Simulation summary

Crystal  Space group  System  Method  Remark  Result  experiment
Fe4Co4BeAl3Si4  #215  -  DFT-r2SCAN  -  volume per atom 10.3 Å^3/atom  -
Ba3Be4Si4B4O21  #4  -  G₀W₀@r2SCAN (with r2SCAN's spin-orbit coupling added)  -  calculated minimum direct band gap (G0W0+SOC) 9.45 eV; calculated direct QP gap minus fundamental QP gap (G_0W_0, SOC included) 0.18 eV  -
TiO2  C2/m  temperature: 300  Boltzmann equation in r2SCAN  -  average lattice thermal conductivity at 300 K from the Boltzmann transport equation with r2SCAN 5.63 W/m-K; lattice thermal conductivity along the least conductive direction at 300 K (r2SCAN) 3.75 W/m-K; κph anisotropy (most conductive over least conductive direction) at T = 300 K in r2SCAN 2.3; mean phonon Γ/ω (r2SCAN, 300 K) 2.7 %; ratio of coherence conductivity κc to total lattice thermal conductivity κL at 300 K (BTE with the r2SCAN functional) 10.19 %  TiO2 (phase not stated): thermal conductivity 8.8 W/(m K)
Ba2SrO3  #71  -  r2SCAN with the gap of HSE06, with independent particles  -  film extinction coefficient at 532 nm 0.00; thin-film refractive index (n) at λ = 532 nm 1.95  -
Co4GeB  #62  -  DFT-r2SCAN  -  ΔHf -0.05 eV/atom  -
NdY2Ta3O12  C2/c  -  DFT-HSE06  4f levels left out  calculated band gap with SOC 5.69 eV  -
BaPtO3  #62  -  DFT-HSE06  -  ΔHf -1.58 eV/atom  -
Zn3Sn4O7  Cmc21  -  r2SCAN with independent particles and HSE06's gap, at 589 nm  -  birefringence Δn at 589 nm for a photon energy below the direct gap 0.010; sub-direct-gap refractive index n(589 nm) 2.32  -